DFT results

When ordered Ge0.25Si0.75O2 [P321, #150] (12% unlike-species pairs, P321 ordering) is calculated with PBE+D3 (remark: doubtful: it includes the strain energy of another functional's geometry), the formation energy is -2.3 eV/atom. When Ba2AsTaO6 [Pmm2] is calculated with SCAN (remark: doubtful: it includes the strain energy of another functional's geometry), the formation energy is -2.8 eV/atom. When GeZrN2 [R-3m, #166] is calculated with SevenNet-l3i5 (machine-learned potential), the formation energy is -0.4 eV/atom. When MnFe2Cu2In [Cmc21, #36] is calculated with GGA-PBE, the formation energy is 0.2 eV/atom.